Computed values

crystal, case, theory, remark, "avg. segregation energy per anti-site atom (ref. substitutional site in bulk RuAl, negative = attractive) [eV]"
Al substituting for Ru at the asymmetric 52.2° grain boundary (3 -4 0)/(2 -11 10) (Σ75) in CsCl-type RuAl, "lowest arrangement found, 3.0 antisite atoms per nm²", RPBE, not checked against measurements, -1.05